When YTl2O in P4/nmm is calculated with r²SCAN+rVV10, the maximum directional plasma frequency ωp,max is 6.91 eV and the difference between the maximum and minimum plasma frequencies is 5.85 eV.
We ran r²SCAN+rVV10 on BiPtTe in P3m1 and found that its maximum directional plasma frequency ωp,max is 6.40 eV.
We ran r²SCAN+rVV10 on PtTe in R-3m and found that its maximum directional plasma frequency ωp,max is 6.71 eV and its in-plane averaged ωp is 6.71 eV.
When Ni2TaTe3 in P21/m is calculated with r²SCAN+rVV10, the maximum directional plasma frequency ωp,max is 3.02 eV and the in-plane averaged ωp is 2.31 eV.